{"compound": "ZnGaInO4", "space_group": "P2/m", "system": "In-site W adjacent to a Ga monovacancy, an ordered alloy", "method": "HSE06", "remark": "W_In–v_Ga can rearrange into a lower defect; W_In(+3) may not be converged; the host may rearrange around v_Ga(0); v_Ga can rearrange into a lower defect", "association energy (> 0 is attractive) for Fermi energy at the valence band edge [eV]": -0.25}
{"compound": "RuTiSi (101) surface", "space_group": "Ima2", "system": "RuSi-terminated, with TiRu beneath and, on the other side, TiSi2-terminated, with Ti beneath", "method": "r2SCAN", "surface energy γ̄ (mean of top and bottom surfaces) [J/m^2]": 2.22, "average isotropic surface stress (positive = tensile) [N/m]": 1.7}
{"compound": "BaGe4O9", "space_group": "P321", "system": "Ge self-interstitial, in the growth that favours it most", "method": "r²SCAN with HSE06 band edges", "remark": "further charges may be stable; The perfect crystal gains by a distortion that a defect or a carrier set off in another calculation, so it is probably unstable at 0 K, and these numbers are for the undistorted form", "defect formation energy at mid-gap [eV]": 0.91}
{"compound": "Pd5ZnP", "space_group": "P4/mmm", "system": "(100) surface, ending in half a plane of Pd2Zn over Pd3P", "method": "r2SCAN", "γ_surf [J/m^2]": 1.56}
{"compound": "Sr2B5O9(OH)·H2O", "space_group": "P1", "system": "Sr-site Li, site 1a at 0.0 0.81 0.48", "method": "r²SCAN with HSE06 band edges", "remark": "further charges may be stable", "no. of unpaired electrons for defect charge 0": 1, "no. of unpaired electrons for defect charge -1": 0.00}
{"compound": "pyrite-type PtSb2 (110) surface", "system": "terminated by half a plane of Sb, with PtSb beneath", "method": "r2SCAN", "mean tensile surface stress (τ_11 + τ_22)/2 [N/m]": 0.1}
{"compound": "MgSiAsP", "space_group": "I2_12_12_1", "system": "Mg-site Fe, in the growth that favours it most", "method": "r²SCAN with HSE06 band edges", "formation energy at the VBM for charge state +2 [eV]": 1.15, "formation energy at the VBM for charge state +1 [eV]": 0.67, "formation energy at the VBM for charge state 0 [eV]": 1.12, "formation energy at the VBM for charge state -1 [eV]": 2.79, "formation energy at the VBM for charge state -2 [eV]": 5.60}
{"compound": "Mg2SrAs2", "space_group": "P-3m1", "system": "As-site O", "method": "HSE06", "(1+/0) thermodynamic transition level above the valence band edge [eV]": 1.54, "donor ionization energy (1+/0) [eV]": 0.41}
{"compound": "NiBa", "space_group": "R-3m", "method": "r²SCAN+rVV10", "layer thickness z_max − z_min from atomic coordinates [Å]": 4.10, "layer strain upon isolation from the bulk [%]": 0.0, "centre-to-centre layer separation in the crystal [Å]": 8.43, "shortest interatomic distance between layers [Å]": 4.93}
{"compound": "Cd4Se3S", "space_group": "Pmn2_1", "system": "self-trapped hole polaron", "method": "r²SCAN+rVV10", "remark": "no self-trapped carrier was found", "polaron self-trapping energy [eV]": 0.00}
{"compound": "Ba2ScO3F", "space_group": "I4mm", "system": "F vacancy", "method": "r²SCAN with HSE06 band edges", "no. of unpaired electrons for defect charge +1": 0.00, "no. of unpaired electrons for defect charge 0": 1, "no. of unpaired electrons for defect charge -1": 0.00}
{"compound": "monoclinic BaBiO3", "space_group": "C2/m", "method": "r2SCAN", "shortest Bi–O distance [Å]": 2.13, "shortest Ba–O distance [Å]": 2.70}
{"compound": "B3 BeS", "system": "S-site F, in the growth that favours it most", "method": "r²SCAN with HSE06 band edges", "remark": "further charges may be stable", "formation energy at the VBM for charge state +1 [eV]": -0.52, "formation energy at the VBM for charge state -1 [eV]": 6.95}
{"compound": "wurtzite GaN", "system": "Ga-site Be adjacent to Ga-site Zn", "method": "r2SCAN", "E(d = 4.5 Å) − E(nearest pair) for q = -2 (lowest found) [eV]": -0.14}
{"compound": "SrZrB2O6 (0001) surface", "space_group": "R-3", "system": "terminated by half a plane of Sr, with BO3 beneath", "method": "r2SCAN", "occupied surface-state energy relative to the VBM [eV]": 0.28, "mean tensile surface stress (τ_11 + τ_22)/2 [N/m]": -2.8}
{"compound": "zincblende InN", "system": "In-site Sn", "method": "r²SCAN with HSE06 band edges", "remark": "further charges may be stable; Its formation energy is below zero at every Fermi level, so either the crystal takes up this defect in bulk, or a competing phase that would limit it isn't listed", "(1+/0) thermodynamic transition level above the valence band edge [eV]": 0.46, "donor ionization energy (1+/0) [eV]": 0.01}
{"compound": "RhZnF5 (110) surface", "space_group": "C2/c", "system": "Zn-terminated, with F beneath, from the bulk band edges", "method": "HSE06", "IP [eV]": 9.17}
{"compound": "Zn4B6O13", "space_group": "I-43m", "system": "Be on B's site", "method": "r²SCAN with HSE06 band edges", "remark": "further charges may be stable", "300 K emission peak width (FWHM) for capture of a CBM electron by the 0 charge state [eV]": 0.78}
{"compound": "Fe2TlS3 (10-1) surface", "space_group": "P2_1/m", "system": "Tl-terminated, with S beneath, from the bulk band edges", "method": "r2SCAN", "IP [eV]": 5.41}
{"compound": "ilmenite-type TiZnO3", "method": "r2SCAN", "shortest Ti–O distance [Å]": 1.87, "shortest Zn–O distance [Å]": 2.02}
{"compound": "Mg2MnBr6", "space_group": "P-31m", "method": "r²SCAN+U+rVV10", "net magnetic moment μ [μB/atom]": 0.00}
{"compound": "zinc-blende CdTe", "space_group": "F-43m", "system": "Ag on Cd's site next to interstitial H", "method": "HSE06", "net magnetic moment of the defect with charge 0 [Bohr magnetons]": 0}
{"compound": "BaGaBO3F2", "space_group": "P6_3/m", "system": "F-site S", "method": "HSE06", "remark": "further charges may be stable", "(3+/1+) thermodynamic transition level above the valence band edge [eV]": 1.57, "(3+/1+) thermodynamic transition level below the conduction band edge [eV]": 5.64, "(1+/0) thermodynamic transition level above the valence band edge [eV]": 2.46, "donor ionization energy (1+/0) [eV]": 4.76, "acceptor ionization energy (0/1-) [eV]": 3.02, "(0/1-) thermodynamic transition level below the conduction band edge [eV]": 4.19}
{"compound": "La2O2Se (01-11) surface", "space_group": "P-3m1", "system": "O-terminated, with La beneath, from the bulk band edges", "method": "HSE06", "IP [eV]": 5.23}
{"compound": "Fe3Ge", "space_group": "Pm-3m", "system": "neutral Fe vacancy, Fe-rich", "method": "r2SCAN", "defect formation energy without geometry optimisation [eV]": 1.42, "change in net magnetic moment [Bohr magnetons]": -2.7}
{"compound": "K3(SeO4)F", "space_group": "I4/mcm", "system": "F vacancy, in the growth that favours it most", "method": "r²SCAN with HSE06 band edges", "remark": "further charges may be stable", "formation energy at the VBM for charge state +1 [eV]": -3.94}
{"compound": "LiNH7B", "space_group": "Pnma", "system": "N-site C", "method": "r²SCAN+rVV10 with HSE06 band edges", "no. of unpaired electrons for defect charge +1": 0.00, "no. of unpaired electrons for defect charge 0": 1, "no. of unpaired electrons for defect charge -1": 0.00}
{"compound": "RbSb2Po4", "space_group": "P-1", "system": "Rb monovacancy, in the growth that favours it most", "method": "r²SCAN+rVV10 with HSE06 band edges", "formation energy at the VBM for charge state 0 [eV]": 0.67, "formation energy at the VBM for charge state -1 [eV]": 0.67}
{"compound": "CaS3O10", "space_group": "P2_1/c", "system": "Ca monovacancy", "method": "r²SCAN with HSE06 band edges", "remark": "further charges may be stable", "(1-/2-) thermodynamic transition level above the valence band edge [eV]": 2.87, "(1-/2-) thermodynamic transition level below the conduction band edge [eV]": 4.41}
{"compound": "Mg2P2Se6", "space_group": "C2/m", "method": "r²SCAN+rVV10", "layer thickness z_max − z_min from atomic coordinates [Å]": 3.43, "layer strain upon isolation from the bulk [%]": 0.0, "centre-to-centre layer separation in the crystal [Å]": 6.82, "shortest interatomic distance between layers [Å]": 3.99}
{"compound": "Li4Ba", "space_group": "P63/mmc", "system": "(0001) surface, ending in Li over 3 Li", "method": "r2SCAN", "WF [eV]": 2.97}
{"compound": "GaMg2AgTe4", "space_group": "I-42m", "system": "Ga-site Si", "method": "r²SCAN+rVV10 with HSE06 band edges", "no. of unpaired electrons for defect charge +1": 0.00, "no. of unpaired electrons for defect charge 0": 1, "no. of unpaired electrons for defect charge -1": 0.00}